Computed values

| Compound | Symmetry | System | Functional | Remark | Result |
|---|---|---|---|---|---|
| tetragonal Al3Ru2 | I4/mmm | Zr solute, Δμi ≤ 0 and vacancy E_f ≥ 0 as the only bounds on the rich limits, no limits from other compounds | DFT (r2SCAN) | this method missed its lab check; this route is in doubt | activation energy for Ru-vacancy-mediated diffusion at equilibrium under Ru-rich conditions, referenced to the most stable site 8.36 eV; Q (V_Al mechanism, equilibrium, Ru-rich, from the most stable site) 3.47 eV; Q (V_Ru mechanism, equilibrium, Al-rich, from the most stable site) 3.51 eV; activation energy for Al-vacancy-mediated diffusion at equilibrium under Al-rich conditions, referenced to the most stable site 4.99 eV |
| cubic RuSi | Pm-3m | Sc solute, Δμi ≤ 0 and vacancy E_f ≥ 0 as the only bounds on the rich limits, no limits from other compounds | RPBE on r2SCAN geometries | the same calculation in r2SCAN missed its lab check; may not be converged with the cell's size; this route is in doubt | activation energy for Ru-vacancy-mediated diffusion at equilibrium under Ru-rich conditions, referenced to the most stable site 6.36 eV; Q (V_Ru mechanism, equilibrium, Si-rich, from the most stable site) 4.95 eV |